Calculated properties

compound & case & theory & remark & result \\
\hline
Mg at the Σ11 (113)[1-10] symmetric tilt grain boundary in fcc Rh & 1.19 solute atoms per nm² & r²SCAN & this method missed its lab check & E$_{seg}$ at the most stable site (reference: most stable site in bulk Rh, negative = bound) -0.20 eV \\
F diffusion along the coincidence interface of Rh(111) with TiN(001) & matched at 16:11 surface cells, rotated by 4.3°, TiN strained by 2.4% and -0.8% & RPBE & the same calculation in r2SCAN missed its lab check; an idealized interface & E$_{segr}$ vs the solute in its ground-state site in bulk Rh (<0 = bound) -2.43 eV \\